DFT results

Formula & Symmetry & Theory & Remark & Energy of mixing from Mg2Ge and Ba2Ge in the Fm-3m structure [meV/atom] \\
\hline
Ba$_3$Mg$_5$Ge$_4$ & #215 & PBEsol & doubtful: the cell and its end members may not have kept one structure & 74.31 \\